DFT results

1. Mg2SnS4 [P2/m], temperature: 300: Boltzmann equation in r²SCAN+rVV10 BTE-calculated mean phonon thermal conductivity κph at 300 K using the r²SCAN functional 2.56 W/(m K), vdW-corrected r2SCAN phonon thermal conductivity κph in the direction of poorest heat conduction at 300 K 1.37 W/(m K), r2SCAN+rVV10 anisotropy ratio (max/min) of the lattice thermal conductivity at 300 K 3, mean fractional phonon linewidth ⟨Γ/ω⟩ at T = 300 K from vdW-corrected r²SCAN 2.6 %, off-diagonal share of the lattice thermal conductivity at 300 K from r2SCAN Boltzmann transport 16.92 %
2. 2H-CuAlO2 [P63/mmc], temperature: 300: Boltzmann equation in r²SCAN BTE-calculated mean phonon thermal conductivity κph at 300 K using the r²SCAN functional 63.66 W/(m K), minimum principal component of κph(300 K) from the BTE at the r²SCAN level 55.82 W/(m K), ratio of maximum to minimum directional lattice thermal conductivity at 300 K from the Boltzmann transport equation with the r2SCAN functional 1.42, ⟨Γ/ω⟩ (phonon BTE, r2SCAN, 300 K) 1.27 %, off-diagonal share of the lattice thermal conductivity at 300 K from r2SCAN Boltzmann transport 0.34 %; vs experiment: CuAlO2 (delafossite, R-3m): thermal conductivity 3.5 W/(m K) (298 K)